Calculated properties

1. In2Al2Sb2O7 (P-3m1): a calculation of effective masses (r2SCAN on HSE06's structure, without spin-orbit coupling) average hole effective mass 6.18 m_e, electron DOS mass 0.88 m_e, effective electron mass m_n* in the direction of lowest mass 0.51 m_e, largest principal value of the conduction-band effective mass tensor 0.67 m_e, energy separation to the next conduction band at the CBM 1.08 eV, DOS effective mass m_d* for holes 18.10 m_e
2. LaAsO4 (I41/a): r2SCAN, averaged at 300 K average hole effective mass 6.43 m_e
3. Cs2Sn2O3 (I213): r2SCAN+rVV10, averaged at 300 K average hole effective mass 0.37 m_e
4. alabandite (MnS): r2SCAN+rVV10, averaged at 300 K average hole effective mass 0.43 m_e
5. BiTeI (P3m1): r2SCAN+rVV10, averaged at 300 K average hole effective mass 0.80 m_e
6. calcium magnesium germanide (CaMgGe) (Pnma): r2SCAN+rVV10, averaged at 300 K average hole effective mass 0.30 m_e
7. PbSb2O6 (P-31m): a calculation of effective masses (r2SCAN on HSE06's structure, without spin-orbit coupling) average hole effective mass 0.73 m_e, electron DOS mass 0.42 m_e, effective electron mass m_n* in the direction of lowest mass 0.38 m_e, largest principal value of the conduction-band effective mass tensor 0.58 m_e, energy separation to the next conduction band at the CBM 2.88 eV, DOS effective mass m_d* for holes 1.16 m_e
8. rock-salt ZnO (Fm-3m): r2SCAN, averaged at 300 K average hole effective mass 0.95 m_e; vs expt.: ZnO (wurtzite, P63mc): hole mass 0.59 m_e (single value)
9. barium tin vanadium oxide (BaSnV2O8) (C2/m): r2SCAN, averaged at 300 K average hole effective mass 2.71 m_e
10. lithium cadmium oxide (Li5Cd2O4) (P2/c): a calculation of effective masses (r2SCAN on HSE06's structure, without spin-orbit coupling) average hole effective mass 1.26 m_e, electron DOS mass 0.65 m_e, effective electron mass m_n* in the direction of lowest mass 0.51 m_e, largest principal value of the conduction-band effective mass tensor 0.65 m_e, energy separation to the next conduction band at the CBM 0.95 eV, DOS effective mass m_d* for holes 1.75 m_e
11. ordered Sc0.5Ga0.5N (P3m1): r2SCAN+rVV10, averaged at 300 K average hole effective mass 0.83 m_e
12. copper zinc tin sulfide (Cu2ZnSnS4) (I-4): r2SCAN+rVV10, averaged at 300 K average hole effective mass 0.82 m_e
13. lead cadmium iodide (PbCdI4) (C2/m): r2SCAN+rVV10, averaged at 300 K average hole effective mass 0.94 m_e
14. sodium holmium sulfide (NaHoS2) (R-3m): r2SCAN+rVV10, averaged at 300 K average hole effective mass 0.99 m_e
15. silver mercury aluminum selenide (AgHgAlSe3) (C222_1): r2SCAN+D4, averaged at 300 K average hole effective mass 2.01 m_e
16. Sb2O3 (Pnma): r2SCAN, averaged at 300 K average hole effective mass 0.96 m_e
17. Li(H2Se)(SeH) (C2/m): r2SCAN+rVV10, averaged at 300 K average hole effective mass 1.27 m_e
18. cesium bismuth bromide (Cs3Bi2Br9) (P-3m1): r2SCAN+rVV10, averaged at 300 K average hole effective mass 1.26 m_e
19. CaTeO3 (Pnma): a calculation of effective masses (r2SCAN on HSE06's structure, without spin-orbit coupling) average hole effective mass 1.53 m_e, hole effective mass in the lightest direction 0.96 m_e, effective hole mass m_h* along the direction of largest mass 9.65 m_e, DOS effective mass m_d* for holes 2.14 m_e, splitting between the top two valence bands at the VBM 0.17 eV, smallest energy separation to the next band among states near the valence band maximum 0.00 eV
20. Pb2HgO2Cl2 (C2/m): r2SCAN+rVV10, averaged at 300 K average hole effective mass 1.05 m_e
21. scandium iodide (ScI3) (P6_3/mmc): r2SCAN+D4, averaged at 300 K average hole effective mass 1.10 m_e
22. Na2Ge2AsP (R3m): PBE, averaged at 300 K average hole effective mass 0.42 m_e
23. tin iodide (SnI2) (C2/m): r2SCAN, averaged at 300 K average hole effective mass 0.64 m_e
24. Ga2GeI8 (C2/m): r2SCAN, averaged at 300 K average hole effective mass 1.46 m_e